monoclinic ZrO2 in #14, substitutional C on the O site, charge -1, spin 1/2, on the O site with 4 Zr at a mean 2.21 Å, about C1 symmetry, nucleus: Zr with 6 O at 2.05 to 2.31 Å and 1 C at 2.28 Å, 2.28 Å from the atom with the most spin by PBEsol on HSE06 geometries (remark: this charge is never the stable one) -> quadrupole coupling eQVzz/h of ⁹¹Zr -21.8 MHz, net spin on the atom (in its Voronoi cell) 0.083 electrons